First-principles data

amorphous InGaZnO4 quenched at 270 K/ps, Ga atom (neighbours O at 1.80, 1.81 and 1.84 Å; H at 1.70 Å; nearest metal Zn at 3.02 Å; 1.7 Å from the defect) at an O vacancy holding one H (charge -1; as H on metal; the missing O was bonded to 1 In, 1 Ga and 2 Zn; nearest metals Ga at 1.9 Å, Zn at 2.1 Å, In at 2.3 Å, Ga at 2.4 Å and Zn at 2.5 Å) | r2SCAN meta-GGA (remark: such values missed their lab check; a learned potential made the glass; metals trap two of the electrons, and in HSE06 such forms are almost never as stable as charge +1) | quadrupole coupling C_Q of ⁷¹Ga 15.4 MHz | field-gradient asymmetry η 0.85